DFT results

crystal  case  method  remark  initial-state contribution to the O 1s binding energy shift from the average over O atoms in the defect-free film [eV]  initial-state O 1s core-level binding energy shift relative to the same atom in the defect-free structure [eV]
amorphous GaZnO_x (Ga/Zn = 2/1)  O atom (bonded to 2 Ga and 1 Zn; 3.07 Å from the defect) at an O vacancy holding one H (charge -1; as H on metal; the missing O was bonded to 3 Ga; nearest metals Ga at 1.6 Å, Ga at 1.7 Å, Ga at 2.2 Å, Zn at 3.3 Å and Ga at 3.5 Å)  r2SCAN  not checked against measurements; a learned potential made the glass; metals trap two of the electrons; without the cell's charged background, about 0.2 eV higher per unit of positive charge; with the core hole its sign may differ  -0.01  -0.32
amorphous GaZnO_x (Ga/Zn = 5/1)  O atom (bonded to 2 Ga and 2 Zn; 2.90 Å from the defect) at interstitial H (charge +1; as a hydroxyl; nearest metals Ga at 2.4 Å, Zn at 2.5 Å, Zn at 2.5 Å, Ga at 2.6 Å and Ga at 2.8 Å)  r2SCAN  not checked against measurements; a learned potential made the glass; without the cell's charged background, about 0.2 eV higher per unit of positive charge; with the core hole its sign may differ  0.33  0.09
a-InGaZnO (In:Ga:Zn = 2:1:3)  O atom (bonded to 1 In, 1 Ga and 1 Zn; 2.57 Å from the defect) at an O vacancy holding one H (charge -1; as H on metal; the missing O was bonded to 2 In and 1 Ga; nearest metals In at 1.9 Å, Ga at 1.9 Å, In at 2.4 Å, Zn at 2.6 Å and Zn at 3.3 Å)  r2SCAN  not checked against measurements; a learned potential made the glass; it may ionize in a larger cell; metals trap two of the electrons, and in HSE06 such forms are almost never as stable as charge +1; without the cell's charged background, about 0.2 eV higher per unit of positive charge; with the core hole its sign may differ  0.17  -0.06
Ga2O3 in the amorphous phase  O atom (bonded to 4 Ga; to 3 Ga without the defect; 3.77 Å from the defect) at interstitial H (charge -1; as H on metal; nearest metals Ga at 1.6 Å, Ga at 1.8 Å, Ga at 2.8 Å, Ga at 2.9 Å and Ga at 3.0 Å)  r2SCAN  not checked against measurements; a learned potential made the glass; usually not the lowest form at this charge; without the cell's charged background, about 0.2 eV higher per unit of positive charge; with the core hole its sign may differ  -0.27  -0.09
amorphous In-Ga-Zn oxide (In:Ga:Zn = 10:1:1)  O atom (bonded to 2 In and 1 Ga; 2.94 Å from the defect) at an O vacancy with one H 2.7 Å away (charge -1; as H on metal; the missing O was bonded to 3 In; the metals nearest to the vacant site are Ga at 1.6 Å, In at 2.1 Å, In at 2.1 Å, In at 2.2 Å and In at 3.9 Å)  r2SCAN  not checked against measurements; a learned potential made the glass; it may ionize in a larger cell; metals trap two of the electrons, and in HSE06 such forms are almost never as stable as charge +1; without the cell's charged background, about 0.2 eV higher per unit of positive charge; with the core hole its sign may differ  0.03  0.09
amorphous InGaO_x (In/Ga = 2/1)  O atom (bonded to 3 In and 1 Ga; 3.95 Å from the defect) at an O vacancy holding two H (charge 0; as two H on metals; the missing O was bonded to 4 In; nearest metals In at 2.2 Å, In at 2.2 Å, In at 2.3 Å, In at 2.4 Å and Ga at 3.7 Å)  r2SCAN  not checked against measurements; a learned potential made the glass; with the core hole its sign may differ  0.17  0.00
a-InGaZnO (In:Ga:Zn = 5:1:3)  O atom (neighbours Ga at 1.83 Å (which has 4 O), In at 2.08 Å (6 O), In at 2.14 Å (5 O), In at 2.34 Å (6 O); 2.61 Å from the defect) at interstitial H (charge -1; as H on metal; nearest metals In at 2.0 Å, In at 2.0 Å, Zn at 2.6 Å, Zn at 3.0 Å and Ga at 3.2 Å)  r2SCAN  not checked against measurements; a learned potential made the glass; usually not the lowest form at this charge; without the cell's charged background, about 0.2 eV higher per unit of positive charge; with the core hole its sign may differ  -0.04  -0.20
amorphous InGaO_x (In/Ga = 1/2)  O atom (bonded to 1 In and 2 Ga; 2.82 Å from the defect) at interstitial H (charge -1; as H on metal; nearest metals Ga at 1.6 Å, In at 2.5 Å, Ga at 2.7 Å, Ga at 2.8 Å and In at 3.5 Å)  r2SCAN  not checked against measurements; a learned potential made the glass; usually not the lowest form at this charge; includes a lasting rearrangement of the glass; without the cell's charged background, about 0.2 eV higher per unit of positive charge; with the core hole its sign may differ  -0.35  -0.04